Calculated properties

* YAl in Pm-3m: r2SCAN atomic volume 23.4 A^3/atom
* Ba2Pd6BAs in R-3m, fluorine on the boron site, 1 in 4: r²SCAN+D3(BJ)-ATM (remark: doubtful: it includes the strain energy of another functional's geometry) substitution energy -2.05 eV
* orthorhombic europium(II) iodide in Pbca, neutral iodine vacancy (3-fold site), 24-atom cell: HISS (remark: doubtful) computed width of the largest electronic gap close to E_F 2.744 eV
* Mn3SnN in Cmcm: SevenNet-l3i5 (machine-learned potential) E_form -0.16 eV atom⁻¹